Computed values

the reaction Mo(CH2CHCH2)4* → Mo(CH2CHCH2)3(CH2CHCH)* + H* on Mo(110) precovered with 9.1 NH per nm², 1.75 nm² cell; RPBE//rev-vdW-DF2 (remark: the layer has a lower arrangement that the search missed; the layer rearranges into a higher form than its reference, and a lower one may exist; a lower path may have been missed; any barrier to entering the layer is left out); E_a,app (from the gas-phase reactant) 2.25 eV
reaction Ru(C6H6)(tmm)* → Ru(C6H6)* + tmm* on Ru(0001) precovered with 10.1 H per nm², 1.59 nm² cell, tmm: trimethylenemethane; r2SCAN+rVV10//rev-vdW-DF2 (remark: the same calculation in rev-vdW-DF2 missed its lab check on clean surfaces' barriers; the barrier may be too high, as the path starts above the reactants' lowest state; the search may have missed a lower arrangement of the layer; the path may rise further; any barrier to entering the layer is left out; only an estimate, as no saddle converged); E_a,app (from the gas-phase reactant) -0.95 eV
dissociation of adsorbed Rh(CH₂CHCH₂)₃ to adsorbed Rh(CH₂CHCH₂)₂ and CH₂CHCH₂ on the Rh(211) surface with CO preadsorbed at a coverage of 7.3 nm⁻², 1.78 nm² surface supercell; optB88-vdW//rev-vdW-DF2 (remark: the same calculation in rev-vdW-DF2 missed its lab check on clean surfaces' barriers; any barrier to entering the layer is left out); E_a,app (from the gas-phase reactant) -2.48 eV